Simulation summary

compound & symmetry & system & method & remark & result \\
\hline
orthorhombic Ir$_5$La$_2$B$_4$ & Fmmm & - & DFT-r2SCAN & - & density of states within about 0.4 eV of the Fermi energy 0.249 states/eV per atom \\
TeSe$_2$ & - & S-on-Se substitution in a sheet, substitution level 1/24 & DFT-HSE06 & - & E$_{vac}$ − E$_{CBM}$ 5.1 eV \\
cubic NiTa$_3$ & Pm-3n & - & DFT-r2SCAN & - & length of lattice vector a 5.065 angstrom; density 15.37 g/cm3; mean nearest-neighbour distance 2.607 angstrom; average distance from Ta to its 14 nearest neighbors 2.943 angstrom \\
HfCo2Ga5 & I4/mmm & (100) surface, 9.8 Å film & DFT-PBEsol & - & density of states within about 0.2 eV of the Fermi energy 0.651 states/eV per atom; near-E$_F$ spin polarization -6.72 %; largest atomic spin magnetic moment 0.294 μB \\
orthorhombic YSI & Pmmn & atomically thin sheet, layer count 2 & r2SCAN+D3(BJ)-ATM+SOC & - & VBM depth below vacuum 6.7 eV \\
orthorhombic PtScGe & Pnma & neutral Pt self-interstitial, 24-atom supercell, referenced to the pure elements & r2SCAN+SOC & doubtful: it includes the strain energy of another functional's geometry & energy of formation 1.7 eV \\
orthorhombic SnPdLa & Pnma & - & PET-OMAD-S (machine-learned potential) & - & heat of formation -1.0 eV/atom \\
tetragonal TaHfScO$_6$ & P4$_2$nm & - & DFT-HSE06 & - & calculated smallest direct gap 5.225 eV \\
tetragonal TiZr$_4$N$_5$ & I4/m & - & MACE-MPA-0 (machine-learned potential) & - & Voigt–Reuss–Hill shear modulus 129.0 GPa; isotropic Young's modulus in the Voigt–Reuss–Hill (VRH) scheme 330.8 GPa; elastic constant C$_{11}$ 453.4 GPa; elastic constant C$_{12}$ 162.0 GPa; elastic constant C$_{13}$ 142.8 GPa; elastic constant C$_{33}$ 478.7 GPa \\
YFe2GeP & I4mm & S substituting for P, 1 in 5 & DFT-HSE06 & - & density of states within about 0.4 eV of the Fermi energy 0.313 states/eV per atom \\
tetragonal Nb$_2$TaGe$_2$ & P4/mbm & - & DFT-PBEsol & - & heat of formation -0.5 eV/atom \\
VMnNiGa & F-43m & - & DFT (LDA) & doubtful: it includes the strain energy of another functional's geometry & energy relative to the composition-weighted average of VMn$_2$Ga and VNi$_2$Ga in their Fm-3m forms -91.83 meV/atom \\
Pb2Cd2S3Te & Cm & (010) surface, 6.1 Å film & DFT-HSE06 & - & E$_{vac}$ − E$_{CBM}$ 3.2 eV \\
ε-TaN & P-62m & Zn-on-Ta substitution (6-fold site), substitution level 1/18 & r2SCAN+SOC & - & energy of substitution 3.9 eV \\
tetragonal AgTi$_2$ & I4/mmm & Y-on-Ti substitution, substitution level 1/18 & DFT (LDA) & doubtful: it includes the strain energy of another functional's geometry & energy of substitution 0.7 eV \\
CaMgGa2 & Fm-3m & (110) surface, 12.2 Å film & DFT-PBEsol & - & calculated bandgap 0.0 eV \\